HSE run on wurtzite gallium nitride (space group P6_3mc), complex formed by Sn on the Ga site and Mn on the Ga site (Sn_Ga–Mn_Ga), charge +1, spin 2, about C1 symmetry, nucleus: Ga with 4 N at 1.94 to 1.95 Å, 3.11 Å from the atom with the most spin finished: e²qQ/h for ⁶⁹Ga = -3.22 MHz, nuclear quadrupole coupling asymmetry η = 0.70, spin-up minus spin-down electron count in the atom's Voronoi cell = 0.011 electrons, s-projected spin magnetization within the atom's PAW sphere = 0.003 electrons, integrated p spin density inside the atomic PAW sphere = 0.005 electrons, d-orbital spin population in the atom's PAW sphere = 0.002 electrons